First-principles data

BN [F-43m], interstitial Pd
functional: r2SCAN with HSE06 band edges
remark: a lower state may be missing; not converged with the cell's size; less sure for a partly filled d or f shell; the host's gap may be too narrow
(0/2-) defect level above the top of the valence band: 4.86 eV
(0/2-) defect level below the bottom of the conduction band: 0.93 eV

zinc-blende GaAs [F-43m], Cu on Ga's site next to Ga on As's site, in its lowest form at each charge
functional: DFT-HSE06
(-/2-) defect level above the top of the valence band: 0.63 eV
∂(ε(-1/-2) − E_VBM)/∂P: 14 meV/GPa
d[E_C − ε(-1/-2)]/dP: 103 meV/GPa

GaP, Mo_i
functional: DD-RSH-CAM
remark: a lower state may be missing; less sure for a partly filled d or f shell; a charge may not be stable; this method missed its lab check
(3+/2+) defect level above the top of the valence band: 0.02 eV
(3+/2+) defect level below the bottom of the conduction band: 2.30 eV

Aurivillius-phase SrBi2Ta2O9 [Cmc2_1], Ru_Bi
functional: DFT-HSE06
remark: less sure for a partly filled d or f shell; a charge may not be stable; an unsure finite-size correction; the carriers may be the host's own; the host's gap is unsure
(5+/4+) defect level above the top of the valence band: 0.12 eV
(5+/4+) defect level below the bottom of the conduction band: 3.64 eV

4H-SiC, V_Si-Sc_Si complex, both defects at cubic (k) sites of the Si sublattice, net magnetic moment 1 μB when the charge is 0 and 2 μB when it is -1
functional: HISS
remark: the same atoms are lower as another defect; the spin is unsure; may be a broken-symmetry spin state; this method missed its lab check
(0/-) defect level above the top of the valence band: 1.48 eV
(0/-) defect level below the bottom of the conduction band: 2.20 eV

beta-Ga2O3 [C2/m], Fe on Ga's site next to interstitial H, on the Ga site with 6 O neighbours at a mean 2.00 Å, net spin 5 μB at charge +1 and 4 μB at charge 0, in a metastable form at charge +1
functional: DFT-HSE06
(+/0) defect level above the top of the valence band: 3.05 eV
(+/0) defect level below the bottom of the conduction band: 1.15 eV

luzonite Ga0.75Al0.25As, Cu_Al, atomically ordered alloy
functional: DFT-HSE06
remark: less sure for a partly filled d or f shell; this method missed its lab check
(0/-) defect level above the top of the valence band: 0.27 eV
(0/-) defect level below the bottom of the conduction band: 1.40 eV
(-/2-) defect level above the top of the valence band: 0.72 eV
(-/2-) defect level below the bottom of the conduction band: 0.95 eV

beta-Si3N4 [P6_3/m], V_N-C_N complex, on N bonded to 3 Si at 1.73 Å on average and N bonded to 3 Si at 1.74 Å on average, magnetization 1 μB per cell at charge +1 and 0 μB per cell at charge 0, not the lowest-energy form at charge +1
functional: HISS
remark: one charge is never the lowest (negative U); this method missed its lab check
(+/0) defect level above the top of the valence band: 1.50 eV
(+/0) defect level below the bottom of the conduction band: 5.12 eV

zinc-blende ZnSe [F-43m], Au on Zn's site, net spin 1 μB at charge 0 and 0 μB at charge -1
functional: DD-r2SCAN
(0/-) defect level above the top of the valence band: 0.87 eV
(0/-) defect level below the bottom of the conduction band: 1.94 eV
measured: ZnSe (F-43m): defect level above the valence band = 550 meV (for Au, acceptor, approximate value, photoluminescence), defect level above the valence band = 550 meV (for Au, acceptor)

diamond cubic Si [Fd-3m], Zn on Si's site next to interstitial Si, net spin 0 μB at charge +2 and 1 μB at charge +1
functional: DFT-HSE06
remark: it has rearranged away from the named sites
(2+/+) defect level above the top of the valence band: 0.32 eV
(2+/+) defect level below the bottom of the conduction band: 0.82 eV

GaN, V_N-Sc_Ga complex, charge-state-specific ground-state geometry
functional: DFT-HSE06
remark: not checked against measurements
(+/0) defect level above the top of the valence band: 2.69 eV
∂(ε(+1/0) − E_VBM)/∂P: -4 meV/GPa
d[E_C − ε(+1/0)]/dP: 42 meV/GPa

rutile GeO2, W_Ge, M_tot = 1 μ_B at q = +1, M_tot = 2 μ_B at q = 0
functional: HISS
remark: this method missed its lab check
(+/0) defect level above the top of the valence band: 3.85 eV
(+/0) defect level below the bottom of the conduction band: 1.19 eV

monoclinic As2Se3 [P21/c], K on As's site, on the 4e site with 3 Se neighbours at a mean 2.42 Å
functional: DFT-HSE06
(0/2-) defect level above the top of the valence band: 1.43 eV
(0/2-) defect level below the bottom of the conduction band: 0.61 eV

wurtzite BeO [P63mc], vacancy of O, net spin 1 μB at charge -1 and 0 μB at charge -2
functional: DD-r2SCAN
remark: one charge is never the lowest (negative U)
(-/2-) defect level above the top of the valence band: 9.63 eV
(-/2-) defect level below the bottom of the conduction band: 2.08 eV

m-HfO2, Fe_i, charge-state-specific ground-state geometry
functional: DD-r2SCAN
remark: not checked against measurements
(2+/+) defect level above the top of the valence band: 4.08 eV
∂(ε(+2/+1) − E_VBM)/∂P: 4 meV/GPa
d[E_C − ε(+2/+1)]/dP: 4 meV/GPa

ordered Hf0.5Zr0.5O2 [Pc], V_O-Sc_Hf complex, ordered alloy, ground-state structure in each charge state
functional: DFT-HSE06
remark: not checked against measurements
(+/0) defect level above the top of the valence band: 4.08 eV
∂(ε(+1/0) − E_VBM)/∂P: -6 meV/GPa
d[E_C − ε(+1/0)]/dP: 17 meV/GPa

A-type La2O3, Co_La, net spin moment: 3 μB for charge -1, 2 μB for charge -2, metastable defect configuration for charge -1
functional: DD-r2SCAN
remark: it has rearranged away from the named sites
(-/2-) defect level above the top of the valence band: 4.75 eV
(-/2-) defect level below the bottom of the conduction band: 1.28 eV

sinoite (Si2ON2), Sr_Si
functional: DD-RSH-CAM
remark: the host's gap may be too wide
(2+/+) defect level above the top of the valence band: 1.69 eV
(2+/+) defect level below the bottom of the conduction band: 6.44 eV
(+/0) defect level above the top of the valence band: 2.19 eV
(+/0) defect level below the bottom of the conduction band: 5.94 eV

antimonselite (Sb2Se3), Rh_Sb, substitutional on Wyckoff letter c (multiplicity 4), selenium coordination number 5, mean neighbour distance 2.84 Å
functional: DFT-HSE06
remark: less sure for a partly filled d or f shell
(0/-) defect level above the top of the valence band: 1.12 eV
(0/-) defect level below the bottom of the conduction band: 0.32 eV

tetragonal perovskite PbTiO3, vanadium atom occupying a Ti lattice site
functional: r2SCAN with HSE06 band edges
remark: less sure for a partly filled d or f shell; the host's gap is unsure; this method missed its lab check
(+/0) defect level above the top of the valence band: 1.44 eV
(+/0) defect level below the bottom of the conduction band: 1.61 eV

ordered Mg0.75Cd0.25Te [P-43m], O_i, atomically ordered alloy
functional: G₀W₀@r2SCAN + r2SCAN+rVV10 relaxation energies
remark: a lower state may be missing; spin-orbit coupling matters here, and is left out; the host's gap may be too narrow; not converged with the cell's size; not checked against measurements
(+/0) defect level above the top of the valence band: 0.31 eV

cubic Y2O3 [Ia-3], Cu on Y's site, on the Y site with 6 O neighbours at a mean 2.28 Å, net spin 2 μB at charge 0 and 1 μB at charge -1, in a metastable form at charge -1
functional: DFT-r2SCAN
remark: this method missed its lab check
(0/-) defect level above the top of the valence band: 1.47 eV
(0/-) defect level below the bottom of the conduction band: 3.20 eV

AlN, Mo_Al, M_tot = 1 μ_B at q = +2, M_tot = 2 μ_B at q = +1
functional: DFT-HSE06
(2+/+) defect level above the top of the valence band: 1.64 eV
(2+/+) defect level below the bottom of the conduction band: 3.96 eV

CuAu-I ordered In0.5Ga0.5As [P-4m2], Re_Ga, M_tot = 1 μ_B at q = +1, M_tot = 0 μ_B at q = 0
functional: DFT-HSE06
(+/0) defect level above the top of the valence band: 0.42 eV
(+/0) defect level below the bottom of the conduction band: 0.21 eV